DFT results

Crystal  System  Functional  Remark  Integrated s spin density within the atom's PAW sphere [electrons]  α minus β p-electron population in the atom's PAW sphere [electrons]
amorphous InGaZnO4  O atom (neighbours Zn at 1.90 Å (which has 3 O), In at 2.08 Å (5 O), In at 2.12 Å (6 O); 2.55 Å from the defect) at interstitial H (charge 0; as H on metal; nearest metals Zn at 1.7 Å, Zn at 2.0 Å, Ga at 2.7 Å, Zn at 2.9 Å and In at 3.2 Å)  HSE06 on r2SCAN geometries  a learned potential made the glass; this form is never the stable one in HSE06  0.003  0.092